Calculated properties

When Li₃Zn₃Ti₆O₁₆ (P2₁) (gap: HSE06, wavelength: 589, thickness: 500) is calculated with r2SCAN+U with independent particles and HSE06's gap, where absorption reaches 1 per μm (remark: by direct transitions alone, 0.20 eV above the indirect gap), the photon energy at which the absorption coefficient reaches 1 μm⁻¹ is 1.69 eV.

We ran r2SCAN with independent particles and HSE06's gap, where absorption reaches 1 per μm on LaIn₃S₆ (P2₁/m) (gap: HSE06, wavelength: 589, thickness: 500) (remark: by direct transitions alone, 0.18 eV above the indirect gap) and found that its photon energy at which the absorption coefficient reaches 1 μm⁻¹ is 2.10 eV.

We ran r2SCAN+U with independent particles and HSE06's gap, where absorption reaches 1 per μm on YTi₂O₅ (Pmn2₁) (gap: HSE06, wavelength: 589, thickness: 500) (remark: by direct transitions alone, 0.37 eV above the indirect gap) and found that its photon energy at which the absorption coefficient reaches 1 μm⁻¹ is 2.01 eV.